DFT results

Crystal & Space group & Method & Result \\
\hline
BaPd4Ag8 & I4/mmm & the RPA on formation and cohesion (on r2SCAN's orbitals) & formation energy from exact exchange plus RPA correlation (EXX+RPA) -0.16 eV/atom; RPA cohesive energy 3.09 eV/atom \\
NbTe5 & Cmcm & r²SCAN & average interband ε2 from 800 to 2500 nm 24.1; mean absorption cross section per unit volume of a small sphere in water at wavelengths from 700 to 1350 nm 5.8 μm² per μm³; mean absorption cross section per unit volume of a small sphere in water at wavelengths from 400 to 700 nm 13.9 μm² per μm³ \\